At the LDA level, Ga at the B position (GaB) in BNi (space group C2/c) (1 in 16) shows a near-Fermi-level density of states (DOS, window half-width ≈ 0.4 eV) of 0.459 states/eV per atom.
According to TASK, a neutral Al vacancy in In3Al2N5 (space group I-4m2) (50-atom cell) has a total spin magnetic moment of the cell of 3 Bohr magnetons and a highest spin magnetic moment among all atomic sites of 0.483 Bohr magnetons.
According to r2SCAN+D3(BJ), Ag at the Au position (AgAu) in AuC2Li (space group P-6m2) (1 in 12) has a computed max. energy gap near EF of 1.383 eV and a computed HOMO-LUMO gap of 1.383 eV.
At the r2SCAN+SOC level, the (101) facet of Nb5S4 (space group I4/m) (12.5 Å film) shows a near-Fermi-level density of states (DOS, window half-width ≈ 0.2 eV) of 0.539 states/eV per atom.
According to GGA-PBEsol, the (001) surface of MoCo8 (space group I4/mmm) (7.0 Å film) (remark: doubtful) has a near-Fermi-level density of states (DOS, window half-width ≈ 0.2 eV) of 1.328 states/eV per atom, an electron spin polarization in an energy window around EF of -56.87 % and a highest spin magnetic moment among all atomic sites of 1.624 Bohr magnetons.
At the HSE12s level, AgZn2AlS4 (space group I-42m) shows a computed max. energy gap near EF of 3.257 eV and a computed HOMO-LUMO gap of 3.257 eV.
According to r²SCAN, a (10-10) surface slab of As2NiTi6 (about 12 Å thick (on the ordered crystal's own axes), with Hf for the outermost Ti) (remark: doubtful) has a work function of 3.63 eV.
According to r²SCAN, a neutral Ni monovacancy (VNi) (5-fold site) in Ca2GaGe4Ni3 (space group P-4m2) (30-atom cell) has a mean radial displacement of the defect's first coordination shell (positive outward) of -0.008 Å and a displacement d_max of the most displaced host atom of 0.234 Å.
At the HSE06 level, a neutral Ba monovacancy (VBa) in ordered Ba0.5Sr0.125Ca0.375 (space group P4/mmm) (32-atom cell, from the pure elements) (remark: doubtful: it includes the strain energy of another functional's geometry) shows a formation energy E_f of 1.06 eV.
At the GGA-PBEsol level, MgS3Y2 (space group I4/mmm) shows a lowest optical phonon frequency at Γ (imaginary shown as negative) of 89.12 1/cm.
At the WC level, the (101) facet of B2C2Y (space group I4/mcm) (6.4 Å film) (remark: doubtful: it includes the strain energy of another functional's geometry) shows a surface formation energy of 2.09 J/m^2.
According to GGA-PBEsol, the (101) surface of NbMo4Cr (space group P4/mmm) (11.8 Å film) has a surface formation energy of 3.32 J/m^2.
According to MACE-MPA-0 (machine-learned potential), Cd2Ni3Pd4PtSc4Zn2 (space group Fmm2) has an average volume per atom of 16.2 Å^3/atom.
According to r2SCAN+rVV10, MnIr3 (space group P63/mmc) (remark: not the ground state) has a near-Fermi-level density of states (DOS, window half-width ≈ 0.4 eV) of 1.016 states/eV per atom, an electron spin polarization in an energy window around EF of 47.25 % and a highest spin magnetic moment among all atomic sites of 3.244 Bohr magnetons.
According to r2SCAN+rVV10, Mg at the Ni position (MgNi) in NiSi2 (space group Fm-3m) (1 in 16) (remark: doubtful) has a near-Fermi-level density of states (DOS, window half-width ≈ 0.4 eV) of 0.292 states/eV per atom.
According to GGA-PBEsol, the (010) facet of AsGaInP (space group Pmm2) (14.2 Å film) has an IP of 4.86 eV.
According to LDA, Mg2Rh2Sr (space group P4/mbm) has a near-Fermi-level density of states (DOS, window half-width ≈ 0.2 eV) of 0.356 states/eV per atom.
At the GW (G₀W₀@r2SCAN) level, a neutral Se vacancy (site 2 of 3) in Zn4SSe3 (space group Cm) (32-atom cell) shows a computed max. energy gap near EF of 3.016 eV and a computed HOMO-LUMO gap of 3.016 eV.
According to LDA, the (010) facet of AuCaGaIn (space group Cmc21) (10.5 Å film) has a work function of 3.01 eV.
At the r²SCAN level, Br3CsIn (space group R-3) shows an electron band mass of 0.28 m0.
At the GGA-PBEsol level, FeLa2NaO6 (space group R-3) shows a highest spin magnetic moment among all atomic sites of 2.260 Bohr magnetons.
According to HSEsol, a (110) surface slab of Fe4NiPt (about 8 Å thick (on the ordered crystal's own axes), with Ru for the outermost Fe) has a net spin moment of 1.42 Bohr magnetons per atom.
At the r²SCAN level, Ag substituting for Cu in CaCu2O3 (space group Pmmn) (1 in 16) shows a unit-cell parameter a of 4.178 Å, a unit-cell edge length b of 9.915 Å, a cell length c of 3.572 Å, an average distance from the dopant site to its 4 nearest neighbors of 2.229 Å and a change in cell volume per atom of 1.023 %.
At the HSEsol level, L12 Rh3V shows a near-Fermi-level density of states (DOS, window half-width ≈ 0.4 eV) of 0.409 states/eV per atom.
At the HSE06 level, CdHgSe3TeZn2 (space group Pm) shows a computed electronic band gap of 0.79 eV.
According to r²SCAN, the (010) facet of Ba2BiNbO6 (space group C2/m) (12.0 Å film) has a surface formation energy of 0.55 J/m^2.
According to r²SCAN, Al3Ga4Sr2Zn (space group P-4m2) has a unit-cell parameter a of 4.370 Å and a cell length c of 10.96 Å.
According to r2SCAN+rVV10, the (100) surface of Fr2WOCl5 (space group I4mm) (7.1 Å film) has a near-Fermi-level density of states (DOS, window half-width ≈ 0.2 eV) of 0.537 states/eV per atom.
According to PET-OMat-S (machine-learned potential), B2Ni4PdPt (space group Amm2) has a transverse sound velocity vt of the polycrystalline aggregate of 2.257 km s⁻¹ and a Debye temperature from elastic constants of 345.2 K.
At the vdW-DF2 level, neutral Hf on the Zr site (HfZr) in AgHf2NZr (space group P4/mmm) (30-atom cell, from the pure elements) (remark: doubtful: it includes the strain energy of another functional's geometry) shows a formation energy E_f of 0.05 eV.
According to HSE12s, a neutral Si monovacancy (VSi) in IrMoSi (space group Pnma) (24-atom cell) has a near-Fermi-level density of states (DOS, window half-width ≈ 0.4 eV) of 0.481 states/eV per atom.
According to BLYP, the (110) facet of ScZn2Zr (space group P4/mmm) (4.6 Å film) has a surface formation energy of 1.30 J/m^2.